{"formula": "Cr3GeN(1 0 0) surface", "sg": "P-42_1m", "case": "10.6 Å thick film", "xc": "PBE", "remark": "doubtful: the average over energy may be far from the value at the Fermi level itself, and can even change the other way", "near-Fermi-level density of states (DOS, window half-width ≈ 0.2 eV) [states/eV per atom]": 0.987}
{"formula": "TaNbRu2", "sg": "P4/mmm", "xc": "optB86b-vdW", "near-Fermi-level density of states (DOS, window half-width ≈ 0.2 eV) [states/eV per atom]": 0.870, "average band velocity magnitude at E_F [10⁵ m/s]": 3.978}
{"formula": "copper(II) oxide (CuO)", "sg": "P4_2/mmc", "case": "(1 0 1) surface plane, 10.3 Å thick film", "xc": "LDA", "near-Fermi-level density of states (DOS, window half-width ≈ 0.2 eV) [states/eV per atom]": 0.622}
{"formula": "HfSeTe", "sg": "P3m1", "case": "freestanding sheet, 4-layer", "xc": "PBE+D3(BJ)", "near-Fermi-level density of states (DOS, window half-width ≈ 0.2 eV) [states/eV per atom]": 0.214}
{"formula": "CoNiSi2", "sg": "P21", "case": "(001) surface, 4.4 Å film", "xc": "PBEsol", "near-Fermi-level density of states (DOS, window half-width ≈ 0.2 eV) [states/eV per atom]": 0.547}
{"formula": "Janus PtSSe", "sg": "P3m1", "xc": "r2SCAN", "remark": "doubtful", "near-Fermi-level density of states (DOS, window half-width ≈ 0.2 eV) [states/eV per atom]": 0.107}
{"formula": "In2Sn", "case": "film, in (001) orientation,, ~7 Å thick ({110} of the parent tetragonal lattice), outermost In replaced by Cd", "xc": "revPBE", "near-Fermi-level density of states (DOS, window half-width ≈ 0.2 eV) [states/eV per atom]": 0.526}
{"formula": "VPtNi(1 1 0) surface", "sg": "Pmmm", "case": "6.4 Å thick film", "xc": "PBEsol", "near-Fermi-level density of states (DOS, window half-width ≈ 0.2 eV) [states/eV per atom]": 0.812}
{"formula": "ordered Ta0.5Nb0.5Al3(0 1 0) surface", "sg": "C2/m", "case": "3.8 Å thick film", "xc": "PBEsol", "near-Fermi-level density of states (DOS, window half-width ≈ 0.2 eV) [states/eV per atom]": 0.996}
{"formula": "Ta3Br8", "sg": "P-3m1", "case": "freestanding sheet, 1-layer", "xc": "PBE+D3(BJ)", "near-Fermi-level density of states (DOS, window half-width ≈ 0.2 eV) [states/eV per atom]": 0.501}
{"formula": "NbRu2Al(1 1 0) surface", "sg": "P4/mmm", "case": "6.5 Å thick film", "xc": "PBEsol", "near-Fermi-level density of states (DOS, window half-width ≈ 0.2 eV) [states/eV per atom]": 0.748}
{"formula": "SbGaSe2Te", "sg": "C2/m", "case": "freestanding sheet, 1-layer", "xc": "PBE+D3(BJ)", "near-Fermi-level density of states (DOS, window half-width ≈ 0.2 eV) [states/eV per atom]": 0.312}
{"formula": "Ti3CuAl2", "sg": "P2/m", "case": "(001) surface, 6.8 Å film", "xc": "PBE", "near-Fermi-level density of states (DOS, window half-width ≈ 0.2 eV) [states/eV per atom]": 1.345, "spin polarization around the Fermi energy [%]": 2.61, "largest local magnetic moment (spin contribution) [Bohr magnetons]": 0.138}
{"formula": "HfZr2N3(0 0 1) surface", "sg": "I4/mmm", "case": "20.6 Å thick film", "xc": "r2SCAN", "near-Fermi-level density of states (DOS, window half-width ≈ 0.2 eV) [states/eV per atom]": 0.338}
{"formula": "ScHf3", "case": "film, in (0001) orientation,, ca. 10 Å thick, outermost hafnium exchanged for zirconium", "xc": "PBEsol", "near-Fermi-level density of states (DOS, window half-width ≈ 0.2 eV) [states/eV per atom]": 1.273}
{"formula": "CrMn3Te4(10-10) surface", "sg": "P-3m1", "case": "10.7 Å thick film", "xc": "PBEsol", "remark": "not the ground state; doubtful", "near-Fermi-level density of states (DOS, window half-width ≈ 0.2 eV) [states/eV per atom]": 0.720, "spin polarization around the Fermi energy [%]": -3.19}
{"formula": "CaPd2As2", "case": "(100) film, about 9 Å thick (on the ordered crystal's own axes)", "xc": "r2SCAN", "remark": "doubtful", "near-Fermi-level density of states (DOS, window half-width ≈ 0.2 eV) [states/eV per atom]": 0.402}
{"formula": "CuMgS2(1 0 0) surface", "sg": "C2/m", "case": "6.7 Å thick film", "xc": "PBEsol", "near-Fermi-level density of states (DOS, window half-width ≈ 0.2 eV) [states/eV per atom]": 0.519}
{"formula": "TaWC2(0 1 0) surface", "sg": "C2/m", "case": "7.8 Å thick film", "xc": "PBE", "near-Fermi-level density of states (DOS, window half-width ≈ 0.2 eV) [states/eV per atom]": 0.443}
{"formula": "AuPb2Sn2(1 0 0) surface", "sg": "Aea2", "case": "10.4 Å thick film", "xc": "PBEsol", "near-Fermi-level density of states (DOS, window half-width ≈ 0.2 eV) [states/eV per atom]": 0.471}
{"formula": "Ti2VCN2(10-10) surface", "sg": "P-3m1", "case": "10.4 Å thick film", "xc": "PBE", "remark": "doubtful", "near-Fermi-level density of states (DOS, window half-width ≈ 0.2 eV) [states/eV per atom]": 0.497}
{"formula": "TaNb2C3(0 0 1) surface", "sg": "I4/mmm", "case": "20.2 Å thick film", "xc": "PBE", "near-Fermi-level density of states (DOS, window half-width ≈ 0.2 eV) [states/eV per atom]": 0.328}
{"formula": "copper monoselenide (CuSe)", "case": "film, in (110) orientation,, ca. 8 Å thick, outermost selenium exchanged for oxygen", "xc": "PBEsol", "near-Fermi-level density of states (DOS, window half-width ≈ 0.2 eV) [states/eV per atom]": 0.949}
{"formula": "Si2CGe", "sg": "Cm", "xc": "RPBE", "near-Fermi-level density of states (DOS, window half-width ≈ 0.2 eV) [states/eV per atom]": 0.127}